DFT results

optB88-vdW//rev-vdW-DF2 gives OH adsorbed on the Ir(111) surface precovered with 7.8 × 10^14 Cl atoms/cm² (surface cell area 1.03 nm²) (remark: the same calculation in rev-vdW-DF2 missed its lab check on clean surfaces; the layer rearranges into a higher form than its reference, and a lower one may exist; the search may have missed a lower arrangement of the layer) a reaction energy of formation from gaseous H₂O and gaseous H₂ of 0.42 eV and a ΔΔE_ads vs. clean surface (positive = weaker binding) of 0.24 eV.